Calculated properties

Crystal	Symmetry	Case	Theory	Remark	Workfunction [eV]
intermetallic Ti5Pd3	P4/mmm, #123	(110) face, 6.1 Å slab	HSE06	-	3.94
AgNiO2	C2/m	(100) surface, 5.2 Å film	PBEsol	-	5.31
TiV2	P63/mmc	(10-10) surface, 8.7 Å film	r2SCAN+D3(BJ)	-	4.00
intermetallic Ba4SrAu	P21/m, #11	(010) face, 8.4 Å slab	r2SCAN	-	2.28
LuLaO2 (lutetium lanthanum oxide)	R-3m, #166	(11-20) face, 10.1 Å slab	WC	-	2.03
intermetallic Ta5Ga3	I4/mcm, #140	(101) face, 11.3 Å slab	HSE06	-	4.29
TiMnSb (titanium manganese antimonide)	Pnma, #62	(001) face, 11.7 Å slab	r2SCAN+rVV10	doubtful: the run may have ended in a false, metastable or unconverged electronic or spin state	3.96
intermetallic MgYPd4Sn2	R-3m, #166	(10-10) face, 4.0 Å slab	r2SCAN	-	3.51
HfAlC2 (hafnium aluminum carbide)	P4/mmm, #123	(110) face, 9.0 Å slab	r2SCAN+SOC	-	4.34
intermetallic EuGa2Al2	I4/mmm, #139	(100) face, 6.3 Å slab	PBEsol	-	4.14
intermetallic Sr2Ag2Ga	C2/c, #15	(100) face, 10.0 Å slab	SOGGA	-	2.46
Y3PSb2	I4/mmm, #139	(100) face, 8.4 Å slab	LDA	-	3.99
intermetallic V8Sn	-	(101) surface slab, ~12 Å slab cut parallel to the {310} planes of the cubic parent structure	r2SCAN	-	3.67
titanium disulfide (TiS2)	C2/m, #12	ultrathin sheet, 4 ML	LDA	-	6.04
Pt4Ni5	C2/m	(110) surface, 6.7 Å film	r2SCAN	-	4.88
Fr2TaCl6 (francium tantalum chloride)	Fm-3m, #225	(111) face, 6.0 Å slab	r2SCAN	-	3.09
HfZrBi	Pnma	(100) surface, 11.2 Å film	PBEsol	-	3.32
BaPd2GaSb (barium palladium gallium antimonide)	P4/nmm, #129	(100) face, 6.9 Å slab	HSE06	-	3.44
intermetallic BaCa2Mg	-	(110) surface slab, slab thickness of about 12 Å, indexed in the ordered cell, Ca atoms nearest the surface replaced with Li	PBEsol	-	2.67
TaMo3S4Se4	-	N substituting for S (site 2 of 4) in a sheet, 1 in 12	PBEsol	doubtful	5.41
intermetallic Co3Pt4Ni	I4/mmm, #139	(100) face, 9.4 Å slab	PBEsol	-	5.27
intermetallic Mg4IrPtAl2	P-6m2, #187	(11-20) face, 8.6 Å slab	HSE06	-	4.20
Pd6Sb2P	P-62m	(10-10) surface, 18.0 Å film	optB88-vdW	-	4.83
intermetallic RhCo3Pt2	P-3m1, #164	(10-10) face, 4.6 Å slab	SOGGA	-	5.04
MnPdS2 (manganese palladium sulfide)	R-3m, #166	(10-10) face, 5.4 Å slab	PBEsol	-	5.38
Fe3As (iron arsenide)	Pm-3m, #221	(111) face, 4.1 Å slab	MS-B86bl	-	4.30
intermetallic Pd2Au2Ag3	C2/m, #12	(110) face, 11.0 Å slab	r2SCAN+SOC	-	4.77
Ti2Se3 (titanium selenide)	P21/m, #11	(010) face, 5.3 Å slab	LDA	-	5.06
Pt3Sb2 (platinum antimonide)	Ibam, #72	(110) face, 16.7 Å slab	PBEsol	-	4.62
Ni4Au2Sn7	-	(001) film, about 8 Å thick (on the ordered crystal's own axes)	PBEsol	-	4.72
alpha-titanium trichloride	-	ultrathin sheet, 2 ML	LDA	-	5.32
YScSb (yttrium scandium antimonide)	P4/nmm, #129	(100) face, 4.3 Å slab	HSE06	-	3.41